Simulation summary

PBE run on Ba₃Cd₂Mg₄Sb₆ (No. 164) finished: energy of formation = -0.72 eV per atom
PBE run on BaIn₄Sb₄ (No. 164) finished: density = 5.44 g/cm³, energy above competing phases = 16 meV/atom, cohesive energy = 2.76 eV/atom, states at Fermi level = 0.009 per eV per atom